Calculated properties

r²SCAN+rVV10 predicts that ThPuCl6 in R-3 has a valence band effective density of states N_v at room temperature of 6.4e+20 cm^-3 and a separation of the two highest valence bands in the VBM spin channel of 0.00 eV. r²SCAN+rVV10 gives Rb2NbBr5Cl in I4mm a hole eff. mass (ab plane) of 14 m_e. r²SCAN+rVV10 gives RuSb2Te in Immm a DOS at E_F of 0.058 per eV per atom. DFT (r2SCAN) predicts that Ba2TiO3(TeO3) in R3 has an electron DOS effective mass of 1.7 m_e, an effective density of states for electrons at room temperature of 5.4e+19 cm^-3, an energy difference between the first and second conduction bands of 0.20 eV, a hole effective mass of 0.89 m_e, a density of states effective mass of holes of 0.86 m_e and a valence band effective density of states N_v at room temperature of 2e+19 cm^-3.